The silicon-tantalum pair (SiHf–TaHf) in ferroelectric orthorhombic HfO₂ (charge +1, C1 symmetry, local vibrational mode: the 2nd highest of 3, mainly a stretch of O-Si) was studied in HSE06 at r2SCAN's lattice (remark: its lab check passed, but had no case like this; the structure may be metastable in r2SCAN), where its harmonic wavenumber equals 889 cm-1.
a (243)-oriented TiN surface (Fm3̄m) (bulk-terminated steps on Ti-terminated (111) terraces, most stable edge termination in PBEsol at chemical potentials midway between the elemental limits, lowest-coordinated atom Ti (CN = 3), N excess of 1 per step period versus bulk plus terraces) was studied in GGA-PBEsol (remark: not checked against measurements), where its surface energy (chemical potentials midway between the pure elements' limits) equals 3.43 J/m2.
gaseous SiBr3 (name: tribromosilyl radical) was studied in binary-encounter-Bethe (BEB) theory on G0W0 levels//ωB97X-D3(BJ) (remark: not checked against measurements), where its total electron-impact ionization cross section at 10 eV equals 0.125 Å², its total electron-impact ionization cross section at 12 eV equals 0.786 Å², its total electron-impact ionization cross section at 15 eV equals 3.48 Å², its total electron-impact ionization cross section at 20 eV equals 7.66 Å², its total electron-impact ionization cross section at 30 eV equals 12.6 Å² and its total electron-impact ionization cross section at 50 eV equals 15.7 Å².
an interstitial W atom in hydrogenated amorphous carbon (a-C:H) containing 36 at.% H (averaged over the lowest-energy site in each cell) was studied in PBEsol on r2SCAN geometries (remark: not checked against measurements; the glass is a bond-switching model; an electronic state is unsure), where its transition level above valence band (+1/0) equals 0.05 eV.
the aqueous oxidation of the Si-Ge bond of SiH(GeH3)2-GeH3 (a cluster model of SiGe) by peracetic acid with HF (3 further explicit waters, etchant at 1 mol/L, its parts already together, one-step oxidation) was studied in LC-ωPBE-D3(BJ)/SMD//B3LYP-D4 (remark: this method missed its lab check; the change with temperature is unreliable; ωB97M-V's barriers for Ge and SiGe are far above those from measured etch rates), where its log10 of the Eyring rate per bond in s⁻¹ (80 °C, 1 mol/L of preassociated etchant) equals -9.7.
An ordered monolayer of the thiol C11H25NS (R-SH → RS* + ½ H2, R = 11-aminoundecyl) on clean aluminum (111) surface (coverage 3.63 molecules nm⁻², 1 per surface cell) was studied in BEEF-vdW on rev-vdW-DF2 geometries (remark: this kind of calculation missed its lab check; such changes were mostly too negative; a thicker slab binds a little more weakly), where its change in work function on coating equals -0.48 eV.
the reaction cyclo[C(CH)CCCHCH]* → CHCCHCHCC* on Al-terminated D023-ZrAl3(110) was studied in rev-vdW-DF2 (remark: not checked against measurements), where its reaction energy (each species adsorbed separately) equals 0.69 eV.
S on O's site next to Sn on Si's site in α-quartz SiO2 (P3221) (net spin 1 μB at charge +3 and 0 μB at charge +2, in a metastable form at charge +3) was studied in DD-r2SCAN (remark: it has rearranged away from the named sites; one charge is never the lowest (negative U); an unsure charge correction), where its mass-weighted displacement ΔQ between the charge states (+3/+2) equals 4.08 amu^½ Å and its largest displacement of an atom between the charge states (+3/+2) equals 0.30 Å.
a bilayer of GaSe-type Ga2SSe (Se-Ga-Ga-S from the bottom) on HfS2 with its upper layer shifted 7/12 of the cell's long diagonal from AbC CbbC stacking (sites lettered bottom to top, anions in capitals, strained to a common lattice, AbC AccA at 1/3) was studied in r2SCAN+rVV10 (remark: not checked against measurements), where its energy relative to AbC AccA stacking equals 17.23 meV per unit cell, its interlayer spacing between the facing atomic planes equals 3.289 Å and its electrostatic potential step (vacuum above minus below) equals -208.1 mV.
The gallium-hafnium pair (GaAl–HfAl) in sapphire (Al₂O₃) (charge 0, spin 1/2, about C3 symmetry, nucleus: Al with 6 O at 1.80 to 2.00 Å, 3.79 Å from the atom with the most spin, mean of 3 alike) was studied in DD-PBE0 on HSE06 geometries (remark: this charge is never the stable one; the isotropic part lacks core polarization), where its isotropic ²⁷Al hyperfine coupling a equals 10.7 MHz and its axial ²⁷Al hyperfine coupling b (A∥ = a + 2b) equals 0.79 MHz.
Cr migration by the vacancy mechanism in TiAl3 (I4/mmm) (starting from Cr on Al's site and a vacancy of Al, whose lowest pair has Cr moved to Ti's site) was studied in PBEsol on r2SCAN geometries, where its magnetic moment of Cr (at the transition state) equals 2.31 μB.
an As vacancy near the Al₂O₃/In₀.₅Ga₀.₅As(001) interface with As termination (at 3.8 Å into In₀.₅Ga₀.₅As off interface 1, the As-terminated In₀.₅Ga₀.₅As (001) upper face bordering Al₂O₃, with bonds to 2 Ga and 2 In) was studied in HSE (remark: one site in one model; includes a wider rearrangement of the stack; this method missed its lab check), where its effective correlation energy U (charge +2) equals -0.83 eV and its effective correlation energy U (charge +1) equals 1.28 eV.
An In atom (with a share of the trapped electrons; neighbours O at 2.17, 2.25, 2.26 and 2.42 Å; nearest metal Zn at 2.65 Å; 3.68 Å from the defect) at an O vacancy holding one H (charge -1; as H on metal; the missing O was bonded to 3 In and 1 Zn; nearest metals In at 2.0 Å, In at 2.1 Å, Zn at 2.4 Å, Zn at 3.2 Å and Zn at 3.2 Å) in amorphous indium gallium zinc oxide with an atomic ratio of In:Ga:Zn = 2:1:3 was studied in r2SCAN ΔSCF (remark: not checked against measurements; a learned potential made the glass; it may ionize in a larger cell; metals trap two of the electrons, and in HSE06 such forms are almost never as stable as charge +1; includes a lasting rearrangement of the glass; without the cell's charged background, about 0.2 eV higher per unit of positive charge), where its core-level In 3d binding-energy shift (relative to its element's mean in the defect-free film) equals -0.59 eV.
Within r2SCAN+rVV10 on rev-vdW-DF2 geometries, an ordered monolayer of the thiol C7H8S (R-SH → RS* + H*, R = benzyl, H* on a surface anion) on bare AlN(101̄0) surface (coverage 3.24 molecules nm⁻², 1 per surface cell) (remark: this kind of calculation missed its lab check; such changes were mostly too negative) is found to have a change in work function on coating (the step in the vacuum level, with no band bending) of -0.70 eV.
Within rev-vdW-DF2, the reaction Ru(chd)(CO)3* → Ru(CO)3* + chd* on Al-terminated RuAl(100) precovered with 1.9 CH3CH(CH2)CH3 per nm² (1.61 nm² cell, chd: 1,3-cyclohexadiene) (remark: a lower path may have been missed; DFT didn't follow the whole path) is found to have a Ru-C distance in the transition state (breaking bond) of 2.13 Å, a magnitude of the transition state's imaginary frequency (rigid slab) of 183 cm-1, a net Bader charge on the adsorbate in the transition state of -2.00 e and a zero-point correction to the forward barrier of -0.07 eV.
Within HSE, Sc on Hf's site next to Ti on Hf's site in HfZrO4 (Pc) (polar orthorhombic phase, Hf and Zr in alternate (001) planes, charge 0, spin 1/2, about C1 symmetry, nucleus: O with 1 Hf at 2.02 Å, 1 Zr at 2.13 Å and 1 Sc at 2.16 Å, 2.71 Å from the atom with the most spin) (remark: a lower, rearranged state exists; the sign means little, as η is near 1) is found to have a quadrupole coupling eQVzz/h of ¹⁷O of -0.84 MHz and a field-gradient asymmetry η of 1.
the polar Pca2₁ phase of HfO₂ with 6.25 cat.% La and 6.25 cat.% Nb (in-plane cell vectors of the polar phase's (001) plane scaled by -2% biaxial strain, own orientation of lowest energy, one special quasi-random Hf₂₈La₂Nb₂O₆₄ cell) was studied in r2SCAN+rVV10, where its effective coordination number of La equals 6.8, its mean bond length of La equals 2.363 Å, its effective coordination number of Hf equals 6.7, its mean bond length of Hf equals 2.131 Å, its effective coordination number of Nb equals 6.3 and its mean bond length of Nb equals 2.041 Å.
Ru(acac)2(CO)₂(ads) → Ru(CH₃C(O)CHC(CH₂)O)(acac)(CO)₂(ads) + H(ads) on Si-precovered Ru(0001) (12.6 Si/nm²) (1.59 nm² cell, acac: acetylacetonate) was studied in harmonic transition-state theory on r2SCAN+rVV10//rev-vdW-DF2 (remark: the same calculation in rev-vdW-DF2 missed its lab check on clean surfaces' barriers; the surface itself rearranges; an adsorbed state may be short-lived; the layer has a lower arrangement that the search missed; the search may have missed a lower arrangement of the layer; DFT didn't follow the whole path; may be too fast, as any rise to the separated fragments isn't counted), where its log10 of the forward rate constant in s⁻¹ (200 °C) equals 6.4, its log10 of the forward rate constant in s⁻¹ (300 °C) equals 7.2 and its log10 of the forward rate constant in s⁻¹ (400 °C) equals 7.7.
Within r²SCAN, an O atom (bonded to 4 Zn; 3.83 Å from the defect) at an O vacancy holding one H (charge -1; as H on metal; the missing O was bonded to 3 Ga; nearest metals Ga at 1.5 Å, Ga at 1.9 Å, Ga at 2.0 Å, Zn at 2.5 Å and Zn at 3.4 Å) in amorphous gallium zinc oxide with an atomic Ga:Zn ratio of 1:2 (remark: not checked against measurements; a learned potential made the glass; it may ionize in a larger cell; metals trap two of the electrons, and in HSE06 such forms are almost never as stable as charge +1; without the cell's charged background, about 0.2 eV higher per unit of positive charge; with the core hole its sign may differ) is found to have an initial-state O 1s binding-energy shift (relative to its element's mean in the defect-free film) of -0.11 eV and an initial-state O 1s binding-energy shift (relative to the same atom without the defect) of -0.15 eV.
a single Nb adatom on bare InAs(110) was studied in r2SCAN+rVV10 (remark: functionals disagree on its spin), where its distance to the nearest As atom (at the easiest hop's saddle) equals 2.50 Å, its height above the clean surface's outermost atom (at the easiest hop's saddle) equals -0.18 Å, its Bader charge (at the easiest hop's saddle) equals 0.78 e and its magnitude of its Hirshfeld spin moment (at the easiest hop's saddle) equals 2.35 μB.
Within RPBE//rev-vdW-DF2, *CH₂N(CH₂)CH₂CH₂N → *CH₂N(CH)CH₂CH₂N + *H on the Co/Si-terminated CoSi₂(110) facet (remark: not checked against measurements) is found to have a reaction energy (each species adsorbed separately) of 0.17 eV.
Within RPBE//r2SCAN+rVV10, the reaction F(g) → F(surface) on clean Rh(100) surface after uptake of 10.5 F atoms/nm² (lateral cell area of 1.15 nm²) (remark: r2SCAN+rVV10 missed its lab check) is found to have a mean reaction energy (from zero up to this coverage) of -3.24 eV.
Pt on Mg's site in MgO (Fm-3m) (charge +2, atom: Mg with 6 O at 2.05 to 2.14 Å, 3.0 Å from the defect) was studied in r²SCAN, where its Bader charge of Mg (ground state) equals 1.67 e and its change in the Bader charge of Mg (from the perfect crystal) equals 0.00 e.
Within transition-state theory on RPBE with r2SCAN+rVV10's prefactor, a single Sn adatom on the Ir(111) surface (remark: the same calculation in r2SCAN+rVV10 missed its lab check on barriers) is found to have a rate per path of hopping in the easiest direction (25 °C) of 2.3e+10 s⁻¹ and a rate per path of hopping in the easiest direction (100 °C) of 5.3e+10 s⁻¹.
Interstitial Pt in hexagonal La2O3 (P-3m1) (in the lowest form on its migration path) was studied in GGA-PBEsol (remark: a rival form or path lies close; not checked against measurements), where its relaxation volume (charge 0) equals 27.3 Å³.
P on In's site in zinc-blende InP (F-43m) (charge +1, spin 1/2, about C3v symmetry, nucleus: P with 3 In at 2.56 to 2.57 Å and 1 P at 2.61 Å, with the most spin) was studied in r2SCAN on HSE06 geometries (remark: its structure isn't quite that of the measured centre; the isotropic part lacks core polarization), where its isotropic ³¹P hyperfine coupling a equals 743 MHz and its axial ³¹P hyperfine coupling b (A∥ = a + 2b) equals 101 MHz.
Within B3LYP-D4/C-PCM, the intermediate in the aqueous oxidation of the Si-Si bond of SiH(SiH3)F-SiH3 (a cluster model of silicon) by H2O2 with HF (3 further explicit waters, etchant at 1 mol/L, its parts already together, multistep oxidation; at this point: adduct) is found to have a Si-Si distance (bond to the leaving group) of 2.352 Å, a Si-O distance (new bond) of 2.058 Å and an angle between the new bond and the bond to the leaving group of 89 degrees.
An N vacancy (charge 0; spin moment 1 μB; 4.4 Å into the GaN from the interface; nearest its centre are Ga at 1.9 Å, Ga at 1.9 Å and Ga at 1.9 Å) in a stack of SiO₂ on (11̄00)-oriented GaN was studied in PBEsol on HSE06 geometries (remark: atoms' shifts narrowly missed their lab check; one small model of the interface), where its initial-state Ga 2p binding-energy shift caused by the defect (mean over 3 atoms 1.9 Å from the defect's centre, the lower in value of 2 sorts there) equals 0.31 eV, its initial-state Ga 2p binding-energy shift caused by the defect (one atom 1.9 Å from the defect's centre, the higher in value of 2 sorts there) equals 0.39 eV, its initial-state N 1s binding-energy shift caused by the defect (one atom 3.0 Å from the defect's centre) equals 0.15 eV, its initial-state N 1s binding-energy shift caused by the defect (mean over 3 atoms 3.1 Å from the defect's centre, the lower in value of 2 sorts there) equals 0.08 eV, its initial-state N 1s binding-energy shift caused by the defect (mean over 2 atoms 3.1 Å from the defect's centre, the higher in value of 2 sorts there) equals 0.15 eV and its initial-state N 1s binding-energy shift caused by the defect (mean over 4 atoms 3.2 Å from the defect's centre, the lower in value of 2 sorts there) equals -0.02 eV.
Within PBEsol on HSE06 geometries, a palladium-on-gallium substitution (PdGa) in ZB GaAs (charge 0, spin 3/2, about Td symmetry, nucleus: As with 3 Ga at 2.45 Å and 1 Pd at 2.46 Å, 2.46 Å from the atom with the most spin, mean of 4 alike) (remark: the ground state is unsure; the isotropic part lacks core polarization; in a test radical the isotropic part was over 25% off the all-electron value) is found to have an isotropic ⁷⁵As hyperfine coupling a of 56.9 MHz and an axial ⁷⁵As hyperfine coupling b (A∥ = a + 2b) of 21.1 MHz.
Within r2SCAN+rVV10, a single Pt adatom at a close-packed step of Ta(110) (remark: this method missed its lab check on barriers; the slab's magnetism may be an artefact) is found to have a hopping barrier along the step's foot of 0.632 eV.
Within LAK on r2SCAN geometries, a Ga atom (bonded to 5 O; 3.55 Å from the defect) at an O vacancy (charge 0; the missing O was bonded to 2 In, 1 Ga and 1 Zn; nearest metals In at 1.9 Å, Ga at 2.2 Å, Zn at 2.4 Å, In at 2.8 Å and Ga at 3.5 Å) in amorphous In-Ga-Zn oxide (In:Ga:Zn = 2:3:1) (remark: such values missed their lab check; a learned potential made the glass) is found to have a quadrupole coupling C_Q of ⁷¹Ga of -23.9 MHz.
wurtzite Al0.67Sc0.33N with Ca on 4.17% of the cation sites and Hf on 4.17% of the cation sites (stress-free, one quasi-random Al28Sc16Hf2Ca2N48 cell, lowest unconstrained path found for polarization reversal in 48 formula units) was studied in HSE06 on r2SCAN+rVV10 geometries (remark: not checked against measurements), where its switching barrier equals 55.3 meV per formula unit.